Calculated properties

Sr4TeSe3 (space group R3m) was studied in r2SCAN+rVV10, where its enthalpy of formation equals -1.91 eV per atom.
Within r2SCAN meta-GGA, the SrZnO2(012) surface (space group Pnma, No. 62) is found to have a specific surface energy of 1.10 J m⁻².